Computed values

TaW₂Al₆ (C222) / r2SCAN / reflectance at 589 nm: 49.09 % / refractive index at 589 nm: 2.692 / extinction coefficient at 589 nm: 2.743 / refractive index at 193 nm: 2.248 / extinction coefficient at 193 nm: 3.207
TiNi₄Al₅ (P4/mmm), biaxial ε∥ = -1%, (001) plane / PBEsol / reflectance at 589 nm: 51.77 % / refractive index at 589 nm: 2.340 / extinction coefficient at 589 nm: 2.872 / refractive index at 193 nm: 1.630 / extinction coefficient at 193 nm: 2.297
Pd₁₂AuPb₃ (P4/mmm) / r2SCAN / reflectance at 589 nm: 63.89 % / refractive index at 589 nm: 3.043 / extinction coefficient at 589 nm: 4.167 / extinction coefficient at 193 nm: 1.673
MgSnS2 (P4/nmm), on the lattice of MgSnSe2 / r2SCAN / reflectance at 589 nm: 33.95 % / refractive index at 589 nm: 3.500 / refractive index at 193 nm: 1.873 / extinction coefficient at 193 nm: 1.576
ordered Y₂Sn₀.₅Ge₀.₅Se (P2/m), in the Sc₄SnGeSe₂ lattice / PBEsol / reflectance at 589 nm: 46.07 % / refractive index at 589 nm: 2.833 / extinction coefficient at 589 nm: 2.514 / refractive index at 193 nm: 2.034 / extinction coefficient at 193 nm: 1.967
Au₅AgP (P4/mmm) / r2SCAN (remark: doubtful: two programs disagree under PBEsol) / reflectance at 589 nm: 65.78 % / extinction coefficient at 589 nm: 3.693 / refractive index at 193 nm: 1.334
NbAs (Pnma), in the MoAs lattice / PBEsol / reflectance at 589 nm: 46.93 % / refractive index at 589 nm: 3.627 / refractive index at 193 nm: 2.211 / extinction coefficient at 193 nm: 2.601
Mn4GaC2As (P-6m2), at 3 GPa / PBEsol / reflectance at 589 nm: 51.48 % / refractive index at 589 nm: 3.666 / extinction coefficient at 589 nm: 2.907 / refractive index at 193 nm: 1.513 / extinction coefficient at 193 nm: 2.773